RPBE predicts that the Σ27 (552)[1-10] symmetric tilt grain boundary in fcc Al (remark: not checked against measurements) has a work of separation of 1.27 J/m².
PBEsol gives the fcc Ir(001) / 6.8 O atoms per nm² / fcc Ir(001) junction (listed from the bottom up, close-packed rows parallel) (remark: the same calculation in r2SCAN missed its lab check; an idealized interface) an interface-stack work of separation, weakest plane of 3.90 J/m².
PBEsol gives the symmetric Σ9 [1-10] tilt grain boundary with (221) boundary plane in fcc Ag (remark: not checked against measurements) a work of separation of 1.69 J/m².
r2SCAN gives the Σ9 (111)/(-1-15)[1-10] asymmetric tilt grain boundary in rock-salt MgO (remark: not checked against measurements) a work of separation of 1.77 J/m².
RPBE predicts that the hcp Ru(10-10) / 6.9 F atoms per nm² / hcp Ru(10-10) junction (listed from the bottom up, close-packed rows parallel) (remark: the same calculation in r2SCAN missed its lab check; an idealized interface; a lower structure may exist) has an interface-stack work of separation, weakest plane of 2.19 J/m².
PBEsol gives the bcc Mo(110)/Mo(110) interface with 14.2 × 10¹⁴ O atoms/cm² between the two sides (listed in order from bottom to top, close-packed rows aligned in plane) (remark: the same calculation in r2SCAN missed its lab check; an idealized interface) an interface-stack work of separation, weakest plane of 1.75 J/m².
PBEsol predicts that the WC-type WC (21-33) twin boundary (remark: not checked against measurements) has a work of separation of 5.06 J/m².
PBEsol predicts that the Σ25(710)[001] symmetric tilt GB in bcc Fe (remark: not checked against measurements) has a work of separation of 4.91 J/m².
PBEsol gives the Σ13(320)[001] symmetric tilt GB in fcc Au (remark: not checked against measurements) a work of separation of 2.10 J/m².
RPBE predicts that the Σ51 (117)[1-10] symmetric tilt grain boundary in rock-salt TiN (remark: not checked against measurements) has a work of separation of 1.09 J/m².
RPBE predicts that the C11b MoSi2(110)/N/C11b MoSi2(110) junction with 2.8 N atoms/nm² (listed in order from bottom to top, close-packed rows aligned in plane) (remark: the same calculation in r2SCAN missed its lab check; an idealized interface) has an interface-stack work of separation, weakest plane of 2.28 J/m².
r2SCAN gives the Σ3 (111)[1-10] symmetric tilt grain boundary in CsCl-type IrAl (remark: not checked against measurements) a work of separation of 3.53 J/m².
PBEsol predicts that the Σ21 (111) twist grain boundary in fcc Cu (remark: not checked against measurements) has a work of separation of 2.90 J/m².
RPBE predicts that the Σ53 (6-41)[11-2] symmetric tilt grain boundary in bcc Ta (remark: not checked against measurements; may depend on the cell's size) has a work of separation of 3.50 J/m².
r2SCAN predicts that the fcc Rh(111)/Si (7.1 atoms/nm²)/fcc Rh(111) interface (stacking from bottom to top, close-packed rows parallel, leads aligned) (remark: this method missed its lab check; an idealized interface; the parted faces rebuild; it has moments that may be an artifact) has an interface-stack work of separation, weakest plane of 3.95 J/m².
PBEsol gives the BCC Nb asymmetric tilt GB (Σ3, GB planes (110)/(114), tilt axis [1-10]) (remark: not checked against measurements) a work of separation of 3.86 J/m².
r2SCAN predicts that the Σ27 (115)[1-10] symmetric tilt grain boundary in rock-salt TiC (remark: not checked against measurements) has a work of separation of 3.11 J/m².
RPBE gives the Σ7 (111) twist grain boundary in fluorite CoSi2 (remark: not checked against measurements; may include another fault beside the boundary; a lower structure may exist) a work of separation of 1.72 J/m².
r2SCAN predicts that the Σ51 (1 1 10)[1-10] symmetric tilt grain boundary in bcc W (remark: not checked against measurements) has a work of separation of 6.17 J/m².
PBEsol predicts that the Σ59 (553)[1-10] symmetric tilt grain boundary in CsCl-type RhAl (remark: not checked against measurements) has a work of separation of 3.35 J/m².
RPBE predicts that the Σ7 (41-50) twin boundary in WC-type MoP (remark: not checked against measurements) has a work of separation of 3.23 J/m².
RPBE gives the (30-31) twin boundary in WC-type TaN (remark: not checked against measurements; the cut leaves faces that lie above the crystal's plain ones) a work of separation of 3.13 J/m².
HSE06 predicts that the Σ29 (520)[001] symmetric tilt grain boundary in diamond-cubic C (remark: not checked against measurements) has a work of separation of 8.61 J/m².
RPBE gives the (111)[1-10] symmetric tilt grain boundary in WSi2 with the C11b structure (remark: not checked against measurements; the cut leaves faces that lie above the crystal's plain ones) a work of separation of 2.90 J/m².
RPBE gives the C54 TiSi2(001) / 11.9 C atoms per nm² / C54 TiSi2(001) junction (listed from the bottom up, close-packed rows parallel, with a the shortest axis and c the longest) (remark: the same calculation in r2SCAN missed its lab check; an idealized interface; the parted faces rebuild; a lower structure may exist) an interface-stack work of separation, weakest plane of 2.03 J/m².
HSE06 gives the Σ33 (714)[11-2] symmetric tilt grain boundary in diamond-cubic Si (remark: not checked against measurements; may depend on the cell's size) a work of separation of 2.80 J/m².
RPBE gives the symmetrical tilt grain boundary (11-23)[1-100] in hcp rhenium (remark: not checked against measurements) a work of separation of 5.20 J/m².
r2SCAN gives the Σ19 (331)[1-10] symmetric tilt grain boundary in fluorite NiSi2 (remark: not checked against measurements) a work of separation of 1.83 J/m².